Computed values

Al3Cu2NiZr2Hf [Amm2, #38] by r²SCAN → bulk modulus K 140 GPa
Mn5SbP6O24 [P1, #1] by r2SCAN+U → bulk modulus K 130 GPa
C8H10FeO4 [P-1, #2] by r2SCAN+rVV10 → bulk modulus K 18 GPa
Ti3CrS6 [P-31c, #163] by r²SCAN → bulk modulus K 65 GPa
Y2TaNi9 [P4/mmm] by r²SCAN → bulk modulus K 157 GPa
C6H6LiNO4 [P2_1/c, #14] by r2SCAN+rVV10 → bulk modulus K 25 GPa
CuNdSi [P6_3/mmc, #194] by r²SCAN → bulk modulus K 94 GPa
MnV2SbO8 [Cmmm] by r2SCAN+U → bulk modulus K 232 GPa
Zr3InN [C2/m] by r²SCAN → bulk modulus K 128 GPa
C7H7Cl2NO2S [P-1, #2] by r2SCAN+rVV10 → bulk modulus K 13 GPa
La2ZnAl7 [P4mm] by r²SCAN → bulk modulus K 75 GPa
TiZrAs2Te2 [Imm2, #44] by r²SCAN → bulk modulus K 82 GPa
calcium-ferrite-type CaGa2O4 [Pnma] by r²SCAN → bulk modulus K 190 GPa
Ta2HfSi2 [P4/mbm, #127] by r²SCAN → bulk modulus K 201 GPa
GaTa5B2 [I4/mcm, #140] by r²SCAN → bulk modulus K 236 GPa
ZnTiHfN [Cmcm, #63] by r²SCAN → bulk modulus K 169 GPa
CsSbCl4 [C2/m, #12] by r2SCAN+rVV10 → bulk modulus K 17 GPa
Ni2YLaSi2 [P-3m1, #164] by r²SCAN → bulk modulus K 104 GPa
Bi2Eu [I4_1/amd, #141] by r2SCAN+rVV10 → bulk modulus K 44 GPa
SnGaMg2La [I4mm, #107] by r²SCAN → bulk modulus K 56 GPa
Ni5SiSb [P4/mmm, #123] by r²SCAN → bulk modulus K 189 GPa
In2Au3PdCa2 [P3m1, #156] by r²SCAN → bulk modulus K 78 GPa
NiSc2GeSi [C2/m, #12] by r²SCAN → bulk modulus K 120 GPa
Sr3InP3 [Cmce] by r2SCAN+rVV10 → bulk modulus K 50 GPa